DFT results

a free-standing (001) film of 6 cation layers cut from brookite (Pbca) TiO2 (indexed on a 9.2 × 5.4 × 5.1 Å cell, with 1 H2O taken up on each face per 50 Å² cell) was studied in one-shot HSE06 on r2SCAN+rVV10 orbitals and geometries (remark: not checked against measurements; sensitive to the arrangement of H), where its change in ionisation energy from the bare film (from the bulk band edge, mean of both faces) equals 0.10 eV.

a slab model of the monoclinic Hf₀.₅Zr₀.₅O₂ (110) surface (P21/c, free-standing, 8 cation layers) (alternating Hf and Zr planes, 3 O replaced by NH per 38 Å² cell on each surface) was studied in one-shot HSE06 on r2SCAN+rVV10 orbitals and geometries (remark: not checked against measurements; sensitive to the arrangement of H), where its change in ionisation energy from the bare film (from the bulk band edge, mean of both faces) equals -0.72 eV.

Within one-shot HSE06 on r2SCAN+rVV10 orbitals and geometries, a free-standing fluorite-type CeO₂ (Fm-3m) nanosheet with (111) faces and 5 cation layers (NH₃ uptake: 1 per 51 Å² per face) (remark: not checked against measurements; sensitive to the arrangement of H) is found to have a change in ionisation energy from the bare film (from the bulk band edge, mean of both faces) of -1.22 eV.

Within one-shot HSE06 on r2SCAN+rVV10 orbitals and geometries, a free-standing (001) film of 6 cation layers cut from monoclinic (P21/c) HfO2 (with 1 H2O taken up on each face per 26 Å² cell) (remark: not checked against measurements; sensitive to the arrangement of H) is found to have a change in ionisation energy from the bare film (from the bulk band edge, mean of both faces) of -0.67 eV.

a slab model of the monoclinic ZrO₂ (010) surface (P21/c, free-standing, 6 cation layers) (HF uptake: 2 per 27 Å² per face) was studied in one-shot HSE06 on r2SCAN+rVV10 orbitals and geometries (remark: not checked against measurements; sensitive to the arrangement of H), where its change in ionisation energy from the bare film (from the bulk band edge, mean of both faces) equals -0.47 eV.

a free-standing rock-salt (Fm-3m) MgO(110) slab with 10 cation layers (cell: 2×2, cell area: 50 Å², NH₃ uptake: 2 per face per cell) was studied in one-shot HSE06 on r2SCAN+rVV10 orbitals and geometries (remark: not checked against measurements; sensitive to the arrangement of H), where its change in ionisation energy from the bare film (from the bulk band edge, mean of both faces) equals -0.04 eV.

Within one-shot HSE06 on r2SCAN+rVV10 orbitals and geometries, an unsupported w-ZnO(11-20) film (P6_3mc, 10 cation layers) (NH substituted for O on both faces, 1 per face per 29 Å² cell) (remark: not checked against measurements; sensitive to the arrangement of H) is found to have a change in ionisation energy from the bare film (from the bulk band edge, mean of both faces) of -0.84 eV.

Within one-shot HSE06 on r2SCAN+rVV10 orbitals and geometries, an unsupported w-GaN(10-10) film (P6_3mc, 6 cation layers) (cell: 2×1, cell area: 33 Å², H₂O uptake: 1 per face per cell) (remark: not checked against measurements; sensitive to the arrangement of H) is found to have a change in ionisation energy from the bare film (from the bulk band edge, mean of both faces) of -1.53 eV.